Calculated properties

crystal & symmetry & system & theory & remark & result \\
\hline
gas-phase transition state leading from Mo(CH2CHCHCH2)2 and CH4 to the oxidative-addition product MoH(CH2CHCHCH2)2(CH3) & - & triplet path & ωB97X-D3(BJ) & - & imaginary frequency magnitude 949 cm⁻¹; additional inter-reactant C–H bond distance 2.22 Å; C-H Mayer bond order (extra bond between the reactants) 0.13; Hirshfeld group charge Q of the atoms originating from the first reactant 0.10 e; excess of spin-up over spin-down electrons on the first reactant's atoms 1.78 \\
a Si vacancy near the interface of SiO2 on 4H-SiC(11-20) & - & 3.8 Å into the 4H-SiC from interface 1, at a site bonded to 4 C & hybrid DFT (HSE06) & one site in one model; shallow levels aren't counted; the defect moves or rebonds away from this site & stable charge state at the VBM of 4H-SiC 2 e; equilibrium charge state at EF = EC in 4H-SiC -3 e \\
amorphous Ga-Zn oxide (Ga:Zn = 2:1) & - & Ga atom (neighbours O at 1.80, 1.87, 1.88 and 1.88 Å; nearest metal Ga at 2.87 Å; 2.11 Å from the defect) at an O vacancy (charge +2; the missing O was bonded to 2 Ga and 2 Zn; nearest metals Ga at 2.1 Å, Zn at 2.2 Å, Ga at 2.4 Å, Ga at 3.5 Å and Zn at 3.5 Å) & DFT (r2SCAN) & not checked against measurements; a learned potential made the glass; includes a lasting rearrangement of the glass; without the cell's charged background, about 0.2 eV higher per unit of positive charge; with the core hole its sign may differ & Ga 1s BE shift (initial state only) vs. mean Ga BE of the defect-free film 0.47 eV; change in the atom's initial-state Ga 1s binding energy on introducing the defect 0.67 eV \\
Si0.5Ge0.5(100)-(2×1), with one H on each dimer atom & - & etch step Cl2(g) → Cl (on a further Ge) + Cl (on a further Si), with the surface's Si-Ge parted (the first reaction of Cl2 near the Si-Ge dimer bond of (*Ge)2(*GeH)SiH), near the site: one Ge atom starts bonded to H at 1.54, Si at 2.40, Si at 2.41, Si at 2.44 Å, 1.22 nm² cell & r2SCAN+rVV10 & not checked against measurements; one random arrangement of the alloy & pre-reaction adsorption energy, negative for a bound state -0.25 eV; reaction energy ΔEr from the isolated reactants to the product -3.28 eV \\
Ag-decorated Σ7(321)/[-111] STGB in fcc-Rh & - & substituting for Rh, 3.7 solute atoms per nm² & LAK + Landauer transport & the same calculation in r2SCAN missed its lab check on pure metals' clean boundaries; the solute changed the boundary's structure; may not be converged & ΔRA relative to the clean boundary -0.012 fΩ m²; AR 0.483 fΩ m²; mean electron reflection probability 52.9 %; conductance per area from the Landauer formula 1.096 ×10¹⁵ S/m² \\
β-Si3N4(0001) with a mixed termination of 6.0 NH2 nm⁻² and 6.0 NH nm⁻² & - & etch step (*N)SiF3 + COF2(g) → *N(COF) + SiF4(g) (COF2 breaking the last Si-N back bond; once the site has reacted with 2 HF; the site also has a dative bond), 1.50 nm² cell & HSE06-D3(BJ)//r2SCAN+rVV10 with a ωB97M-V cluster correction & not checked against measurements; the reference surface relaxed to a lower form & pre-reaction adsorption energy (negative = favorable) -0.40 eV \\
clean GaAs(111)B-2×2 & - & reaction Zn(C2H5)2(g) → ZnC2H5* + C2H5* (dissociative adsorption) at two atoms of one trimer (bare As and bare As), 1.66 nm² cell & RPBE//r2SCAN+rVV10 & not checked against measurements & adsorption energy prior to reaction, negative for binding 0.52 eV; overall reaction energy, from the separated reactants to the product 0.04 eV \\
O vacancy that has trapped two H in amorphous In–Ga oxide of composition In:Ga = 1:5 & - & Fermi level at the conduction band minimum, against ½O2 and ½H2 & hybrid DFT (HSE06) & a learned potential made the glass; not checked against measurements & standard deviation of the defect formation energy across sites (q = +2) 0.48 eV \\
m-HfO2(-111) chlorinated to 9.2 Cl per nm² & - & reaction Hf(NH2)4* → Hf vacancy + Hf(NH2)4(g) at a top Hf atom (originally bonded to 4 O and 3 Cl), 1.31 nm² cell & ωB97M-V//r2SCAN+rVV10 & not checked against measurements; includes the strain of a crowded layer; may include a rearrangement of the surface & energy to desorb the etch product 4.69 eV \\
bare C54-TiSi2(001) & - & Cl atom (bonded to Ti of the surface; one of 2 alike) of reacted SOCl2 (split into S (on Si and Ti), O (on Si and Ti) and 2 × Cl (on Ti)), coverage 0.64 per nm² & RPBE ΔSCF on r2SCAN+rVV10 geometries & its lab check passed, but had no case like this; the thin slab distorts; the surface is metastable, as it has a lower form; other products may be lower & binding energy of the Cl 2p3/2 photoemission line (zero at the Fermi level, calibrated using one measured line) 197.97 eV \\
fluorinated wurtzite ZnO(10-10), with 11.9 F per nm² & - & surface Zn atom (bonded to 2 F and O, and to C of the adsorbate; 1.2 Å below the adsorbate-free surface's top heavy atom) beside reacted AlMe2Cl (split into C2H6Al (on F, O and Zn) and Cl (on Zn)), coverage 0.75 per nm² & r2SCAN ΔSCF on r2SCAN+rVV10 geometries & its lab check passed, but had no case like this; the surface is metastable, as it has a lower form; other products may be lower & Zn 2p3/2 binding energy shift relative to the substrate peak 0.38 eV; initial-state component of the Zn 2p3/2 binding energy shift with respect to the substrate line -0.22 eV; final-state contribution to the Zn 2p3/2 core-level shift relative to the substrate peak 0.60 eV \\
bare Cu2O(111) & - & reaction TiCl4 → TiCl3* + Cl* (dissociative adsorption), 1.24 nm² cell & r2SCAN+rVV10 & not checked against measurements; other bonds change too & ΔE from reactants at infinite separation to product -2.84 eV \\
amorphous In-Ga oxide (In:Ga = 3:1) & - & O atom (bonded to 4 In at 2.11 to 2.31 Å), defect-free, quenched sample 5 & HSE06 on r2SCAN geometries & such values missed their lab check; a learned potential made the glass & ¹⁷O quadrupolar coupling constant C_Q -2.38 MHz \\
a-GeS2 & - & reaction S-S + HBr → S-Br + H-S of one molecule with one S-S bond, at one 2.06 Å bond picked for a low transition state, with the attacked S bonded to 1 S and 1 Ge, and the leaving S to 2 S at an angle of 107° to the bond & r2SCAN on r2SCAN+rVV10 geometries & not checked against measurements; a learned potential made the glass & insertion energy of the intact molecule from the gas phase to a site beside the bond in the empty glass -0.05 eV \\
W atom inserted into amorphous TiO2 & - & mean over cells' lowest sites & HSE06 on r2SCAN geometries & not checked against measurements; a learned potential made the glass; charge or spin leaves the guest in some cells; a charge between them is left out, as it didn't stay on the guest & trap level Et − Ev (+6/+4) 3.19 eV \\
reaction SiH2I2* → SiHI2* + H* on Si-terminated CoSi2(111) precovered with 2.7 Me-amd per nm² & - & 1.49 nm² cell, Me-amd: N,N'-dimethylacetamidinate & harmonic transition-state theory on optB88-vdW//rev-vdW-DF2 & the same calculation in rev-vdW-DF2 missed its lab check on clean surfaces' barriers; the layer rearranges into a lower form than its reference; the layer rearranges into a higher form than its reference, and a lower one may exist; the layer has a lower arrangement that the search missed; the barrier may be too low, as DFT didn't follow the whole path & log10 of the site-normalized backward rate constant in s⁻¹ at unit coverages, 300 °C 2.1 \\
gaseous CoCp(CO)(NCMe) & - & name: (acetonitrile)(carbonyl)(cyclopentadienyl)cobalt & PBE0-D3(BJ)//ωB97X-D3(BJ) & not checked against measurements; the double hybrid and the other functionals disagree; a ground state's spin is unsure & vertical ionization energy 5.78 eV; first adiabatic ionization energy 5.63 eV \\
bare 4H-SiC(11-20) & - & etch step SF4(g) → F (on 1 Si) + SF3 (on 1 C) (SF4 breaking its S-F bond), 1.07 nm² cell & ωB97M-V//r2SCAN+rVV10 & not checked against measurements & reaction energy ΔEr from the isolated reactants to the product -2.76 eV \\
gaseous W(PF3)2 & - & name: bis(trifluorophosphine)tungsten & G0W0@ωB97X-D3(BJ)//ωB97X-D3(BJ) & not checked against measurements & EB of occupied level 13 (numbered from the HOMO, degenerate levels grouped) 18.7 eV; EB of occupied level 14 (numbered from the HOMO, degenerate levels grouped) 18.9 eV; EB of occupied level 15 (numbered from the HOMO, degenerate levels grouped) 21.9 eV; EB of occupied level 16 (numbered from the HOMO, degenerate levels grouped) 37.5 eV; EB of occupied level 17 (numbered from the HOMO, degenerate levels grouped) 39.0 eV \\
OH-terminated amorphous InGaZnO4 (6.9 OH nm⁻²) & - & band of the rock of CH3 bonded to Si (the highest in wavenumber of 3 such; 3 modes per cell) at the reacting site after the step O-H* + SiMe3(NMe2) → O-SiMe3* + HNMe2, 1.2 nm² cell & DFT-PBEsol & not checked against measurements; one small patch, and a learned potential made the glass; the product may have lower forms & IR intensity per cell from the dynamic dipole normal to the surface 44 km/mol \\
bixbyite Y2O3 & - & Ge-on-Y substitution paired with a Ca-on-Y substitution (Ge_Y–Ca_Y), charge +1, spin 1/2, on the Y site with 6 O at a mean 2.28 Å and the Y site with 6 O at a mean 2.28 Å, about C1 symmetry, nucleus: Ca with 6 O at 2.32 to 2.60 Å, part of the defect, 2.38 Å from the atom with the most spin & hybrid DFT (HSE06) & the isotropic part lacks core polarization & isotropic hyperfine coupling constant a_iso of ⁴³Ca 2.70 MHz; anisotropic ⁴³Ca hyperfine constant b (A∥ = a + 2b) -0.11 MHz \\
gaseous Hdmpd & - & name: 2,4-dimethyl-1,3-pentadiene & binary-encounter-Bethe (BEB) theory on G0W0 levels//ωB97X-D3(BJ) & not checked against measurements & total cross section for ionization by electron impact at 70 eV 19.2 Å²; total cross section for ionization by electron impact at 100 eV 18.6 Å²; total cross section for ionization by electron impact at 200 eV 14.5 Å²; total cross section for ionization by electron impact at 500 eV 8.43 Å²; total cross section for ionization by electron impact at 1000 eV 5.09 Å² \\
amorphous LaAlO3 & - & reaction Al-O + H2 → Al-H + H-O of one molecule with one Al-O bond, at one 1.76 Å bond picked for a low transition state, with the attacked Al bonded to 4 O, and the leaving O to 1 Al and 3 La at angles of 84°, 123° and 131° to the bond & r2SCAN+rVV10 & a learned potential made the glass; other bonds change too; the attacked bond doesn't fully break; a higher saddle may lie on the way & ZPE correction to the barrier measured from the separated reactants (free gas and empty glass) 0.09 eV \\
ordered In0.25Al0.75As & #215 & Fe-on-In substitution (Fe_In), an ordered alloy & DD-RSH-CAM & this method missed its lab check on levels & zero-phonon line for electron capture in charge state 0 1.54 eV; Franck-Condon shift dFC for capture of an electron by a center of charge 0 0.14 eV; mean phonon energy Eph for capture of an electron by the 0 charge state 39 meV; S (Huang–Rhys, lower bound) for e⁻ capture at q = 0 3.5; classical electron capture barrier ΔEb (initial charge 0) 3.60 eV; peak photon energy emitted if electron capture by the 0 charge state is radiative 1.41 eV \\